## In1 Sb2 Se4 (0001) surface (R-3m)
r2SCAN+rVV10 results
work function: 4.78 eV

## Pt1 Sn1 Sr1 (201) surface (Pnma)
r²SCAN results
work function: 3.23 eV

## B4 W1 Y1 (041) surface (Pbam)
r2SCAN+rVV10 results
work function: 4.14 eV

## Ho5 Tl3 (112) surface (I4/mcm)
r²SCAN results
work function: 3.00 eV

## Ni3 Sb1 (100) surface (Pmmn), non-spin-polarized
r²SCAN results
work function: 4.72 eV

## TlCu4S3 (P4/mmm), (102) surface
r²SCAN results
work function: 4.90 eV

## Al7 Ca2 (10-17) surface (R-3m)
r²SCAN results
work function: 3.49 eV

## TaB (Cmcm), (130) surface
r2SCAN+rVV10 results
work function: 4.76 eV
experiment: TaB (Cmcm): work function 2.9 eV